Simulation summary

Within ωB97M-V//ωB97X-D3(BJ), the reaction NiClBr⁺(g) → NiCl⁺(g) + Br(g) (remark: not checked against measurements; a ground state's spin is unsure) is found to have a dissociation energy D_0 of 1.56 eV.

Within r2SCAN ΔSCF, a Ga atom (neighbours O at 1.89, 1.90, 2.02 and 2.02 Å; H at 1.68 Å; nearest metal Zn at 2.72 Å; 1.68 Å from the defect) at interstitial H (charge -1; as H on metal; nearest metals Ga at 1.7 Å, Zn at 2.0 Å, Zn at 2.4 Å, Zn at 2.8 Å and Zn at 3.2 Å) in amorphous In-Ga-Zn oxide (In:Ga:Zn = 2:1:3) (remark: not checked against measurements; a learned potential made the glass; usually not the lowest form at this charge; without the cell's charged background, about 0.2 eV higher per unit of positive charge) is found to have a ΔE_B(Ga 2p) with respect to the pristine-film Ga average of -0.42 eV.